Simulation summary

With HSE06 on r2SCAN geometries, we obtain for wz-CdS (P6_3mc) with Al substituting on 6.25% of the Cd sites, 1.2×10²¹ cm⁻³ (neutral dopants in a periodic supercell, lattice constants fixed at the undoped r2SCAN+rVV10 values, without SOC) (remark: this method missed its lab check; the Fermi level is uncertain) a height of the Fermi level above the valence band top of 3.408 eV and a blue shift of the absorption edge of 1.451 eV.

With r2SCAN, we obtain for Hf-doped ZnO (P63mc, 6.25% of Zn sites substituted, 2.6×10²¹ cm⁻³) (periodic dopant array, charge state q = 0, cell fixed to the undoped r2SCAN lattice, local symmetry 3m, no SOC) (remark: the same calculation in HSE06 missed its lab check; another form is close in energy, and other methods may prefer it; the Fermi level is uncertain) a height of the Fermi level above the valence band top of 3.294 eV and a blue shift of the absorption edge of 2.407 eV.

Calculations on orthorhombic MgZnO2 (Pmc2₁) doped with In at 3.12% of the Mg sites, i.e. 6.6×10²⁰ In per cm³ (non-SOC calculation, ordered alloy host at its undoped r2SCAN lattice constants, periodic neutral impurity array) with r2SCAN (remark: the same calculation in HSE06 missed its lab check) yield a height of the Fermi level above the valence band top of 3.171 eV, a blue shift of the absorption edge of 0.520 eV, a m*e,opt of 0.470 m₀ and a bare plasma frequency ωp of 1.39 eV.

Calculations on F-43m BP with [Se_P] = 2.7×10²¹ cm⁻³ (6.25% of P sites) (neutral dopants arranged periodically, fixed undoped r2SCAN cell, without spin-orbit interaction) with TASK on r2SCAN geometries (remark: the same calculation in HSE06 missed its lab check) yield a height of the Fermi level above the valence band top of 1.946 eV, a m*e,opt of 0.425 m₀ and a bare plasma frequency ωp of 2.95 eV.

With HSE06 on r2SCAN geometries, we obtain for F-43m ZnSe with [Al_Zn] = 1.4×10²¹ cm⁻³ (6.25% of Zn sites) (neutral dopants arranged periodically, fixed undoped r2SCAN cell, without spin-orbit interaction) (remark: this method missed its lab check; the sampled k-points may miss some valleys) a height of the Fermi level above the valence band top of 3.727 eV, a blue shift of the absorption edge of 1.499 eV, a m*e,opt of 0.393 m₀ and a bare plasma frequency ωp of 2.20 eV.

With TASK on r2SCAN geometries, we obtain for hydrogen-doped Ga2O3 in the α (R-3c) phase (H on 2.08% of O sites, 1.3×10²¹ H atoms per cm³) (neutral dopants arranged periodically, fixed undoped r2SCAN cell, without spin-orbit interaction) (remark: the same calculation in HSE06 missed its lab check; the Fermi level is uncertain) a height of the Fermi level above the valence band top of 5.510 eV.

With r2SCAN, we obtain for chlorine-doped CdTe (F-43m) with a dopant concentration of 4.5×10²⁰ atoms/cm³ (3.12% of the tellurium replaced) (neutral dopants in a periodic supercell, lattice constants fixed at the undoped r2SCAN+rVV10 values, without SOC) (remark: the same calculation in HSE06 missed its lab check; the Fermi level is uncertain; the sampled k-points may miss some valleys) a height of the Fermi level above the valence band top of 2.074 eV and a blue shift of the absorption edge of 0.972 eV.

Calculations on cubic SrTiO3 (Pm-3m) with Cl at 2.08% of the O positions and a dopant density of 1.0 × 10²¹ /cm³ (neutral dopants arranged periodically, fixed undoped r2SCAN cell, without spin-orbit interaction) with LAK on r2SCAN geometries (remark: the same calculation in HSE06 missed its lab check; forms that distort the whole host were lower) yield a height of the Fermi level above the valence band top of 2.757 eV, a m*e,opt of 0.776 m₀ and a bare plasma frequency ωp of 1.36 eV.

Calculations on Zn2SnO4 (P4122) doped with 1.5×10^21 cm^-3 Sb on Sn sites (12.5% substitution) (neutral dopants arranged periodically, fixed undoped r2SCAN cell, without spin-orbit interaction) with r2SCAN (remark: the same calculation in HSE06 missed its lab check; the Fermi level is uncertain) yield a height of the Fermi level above the valence band top of 3.265 eV and a blue shift of the absorption edge of 1.254 eV.

Calculations on tin-doped BAs (F-43m) with a dopant concentration of 5.7×10²⁰ atoms/cm³ (1.56% of the boron replaced) (neutral dopants arranged periodically, fixed undoped r2SCAN cell, without spin-orbit interaction) with HSE06 on r2SCAN geometries (remark: this method missed its lab check) yield a height of the Fermi level above the valence band top of 1.923 eV, a m*e,opt of 0.328 m₀ and a bare plasma frequency ωp of 1.55 eV.

With r2SCAN, we obtain for BAs (F-43m) with Se on 6.25% of the As sites (2.3×10²¹ cm⁻³) (periodic array of neutral dopants, at the undoped r2SCAN lattice, no spin-orbit coupling) (remark: the same calculation in HSE06 missed its lab check) a height of the Fermi level above the valence band top of 1.765 eV, a m*e,opt of 0.415 m₀ and a bare plasma frequency ωp of 2.75 eV.

Calculations on bromine-doped ZnSe (F-43m) with a dopant concentration of 6.9×10²⁰ atoms/cm³ (3.12% of the selenium replaced) (neutral dopants arranged periodically, fixed undoped r2SCAN cell, without spin-orbit interaction) with HSE06 on r2SCAN geometries (remark: this method missed its lab check; the sampled k-points may miss some valleys) yield a height of the Fermi level above the valence band top of 3.516 eV, a blue shift of the absorption edge of 1.266 eV, a m*e,opt of 0.369 m₀ and a bare plasma frequency ωp of 1.60 eV.

Calculations on wurtzite CdS (P63mc) with I on 2.78% of the S sites (5.5×10²⁰ cm⁻³) (periodic array of neutral dopants, at the undoped r2SCAN+rVV10 lattice, no spin-orbit coupling) with TASK on r2SCAN geometries (remark: the same calculation in HSE06 missed its lab check) yield a height of the Fermi level above the valence band top of 3.564 eV, a blue shift of the absorption edge of 0.924 eV, a m*e,opt of 0.397 m₀ and a bare plasma frequency ωp of 1.39 eV.

With r2SCAN, we obtain for germanium-doped Ga2O3 in the α (R-3c) phase (Ge on 6.25% of Ga sites, 2.6×10²¹ Ge atoms per cm³) (neutral dopants arranged periodically, fixed undoped r2SCAN cell, without spin-orbit interaction) (remark: the same calculation in HSE06 missed its lab check) a height of the Fermi level above the valence band top of 5.061 eV, a m*e,opt of 0.541 m₀ and a bare plasma frequency ωp of 2.57 eV.

Calculations on Zn2SnO4 (P4122) doped with 1.5×10^21 cm^-3 Al on Zn sites (6.25% substitution) (uncharged dopants in a regular array, each next to 6 oxygen atoms, r2SCAN lattice as before doping, point symmetry 2 at the dopant, SOC ignored) with TASK on r2SCAN geometries (remark: the same calculation in HSE06 missed its lab check) yield a height of the Fermi level above the valence band top of 4.123 eV, a blue shift of the absorption edge of 1.229 eV, a m*e,opt of 0.496 m₀ and a bare plasma frequency ωp of 2.07 eV.

With LAK on r2SCAN geometries, we obtain for fluorine-doped anatase TiO2 (I41/amd), 1.56% O-site substitution, 9.1×10²⁰ cm⁻³ (neutral dopants arranged periodically, fixed undoped r2SCAN cell, without spin-orbit interaction) (remark: the same calculation in HSE06 missed its lab check) a height of the Fermi level above the valence band top of 3.117 eV, a m*e,opt of 0.928 m₀ and a bare plasma frequency ωp of 1.17 eV.

With HSE06 on r2SCAN geometries, we obtain for V-doped ZnO (P63mc, 6.25% of Zn sites substituted, 2.6×10²¹ cm⁻³) (neutral dopants arranged periodically, fixed undoped r2SCAN cell, without spin-orbit interaction) (remark: this method missed its lab check; the Fermi level is uncertain) a height of the Fermi level above the valence band top of 4.070 eV and a blue shift of the absorption edge of 1.775 eV.

With TASK on r2SCAN geometries, we obtain for P-doped ZnO (P63mc, 2.78% of Zn sites substituted, 1.2×10²¹ cm⁻³) (dopants neutral and periodically arranged, cell fixed at undoped r2SCAN, Wyckoff site symmetry m, no SOC) (remark: the same calculation in HSE06 missed its lab check; another form is close in energy, and other methods may prefer it) a height of the Fermi level above the valence band top of 3.182 eV, a blue shift of the absorption edge of 1.255 eV, a m*e,opt of 0.498 m₀ and a bare plasma frequency ωp of 1.81 eV.

Calculations on cubic ZnS (F-43m) with Cl at 6.25% of the S positions and a dopant density of 1.6 × 10²¹ /cm³ (neutral dopants arranged periodically, fixed undoped r2SCAN cell, without spin-orbit interaction) with TASK on r2SCAN geometries (remark: the same calculation in HSE06 missed its lab check; the sampled k-points may miss some valleys) yield a height of the Fermi level above the valence band top of 4.670 eV, a blue shift of the absorption edge of 0.990 eV, a m*e,opt of 0.476 m₀ and a bare plasma frequency ωp of 2.15 eV.

Calculations on chlorine-doped Ga2O3 in the α (R-3c) phase (Cl on 4.17% of O sites, 2.6×10²¹ Cl atoms per cm³) (neutral dopants arranged periodically, fixed undoped r2SCAN cell, without spin-orbit interaction) with TASK on r2SCAN geometries (remark: the same calculation in HSE06 missed its lab check) yield a height of the Fermi level above the valence band top of 6.263 eV, a m*e,opt of 0.562 m₀ and a bare plasma frequency ωp of 2.52 eV.

With HSE06 on r2SCAN geometries, we obtain for aluminum-doped ZnTe (F-43m) with a dopant concentration of 5.6×10²⁰ atoms/cm³ (3.12% of the zinc replaced) (neutral dopants in a periodic supercell, lattice constants fixed at the undoped r2SCAN+rVV10 values, without SOC) (remark: this method missed its lab check; the sampled k-points may miss some valleys) a height of the Fermi level above the valence band top of 2.865 eV, a blue shift of the absorption edge of 0.648 eV, a m*e,opt of 0.248 m₀ and a bare plasma frequency ωp of 1.76 eV.